DFT results

PBEsol + Boltzmann transport run on C14 Os2Y (remark: the same calculation in r2SCAN missed its lab check; the phonons aren't converged; the lattice has imaginary phonons at 295 K in one or more functionals; the mean free path is too short for Boltzmann transport to be reliable) finished: electron mean free path λ along a at 295 K, from the ρλ product and the phonon-limited resistivity = 1.45 nm, electron mean free path λ along c at 295 K, from the ρλ product and the phonon-limited resistivity = 1.42 nm, current-weighted average electronic mean free path in the a direction at 295 K = 1.77 nm, c-axis electron mean free path at 295 K (current-weighted average) = 1.60 nm